Computed values

| crystal | system | theory | remark | weakest principal silicon-29 hyperfine coupling [MHz] | intermediate-magnitude principal value of the ²⁹Si hyperfine tensor [MHz] | ²⁹Si principal hyperfine coupling constant of largest magnitude [MHz] |
|---|---|---|---|---|---|---|
| c-Si | complex formed by substitutional B and a native Si interstitial, charge 0, spin 1/2, about Cs symmetry, nucleus: Si with 4 Si at 2.32 to 2.35 Å, 6.67 Å from the atom with the most spin | HSE06 | this charge is never the stable one; the isotropic part lacks core polarization | -14.5 | -15.5 | -20.7 |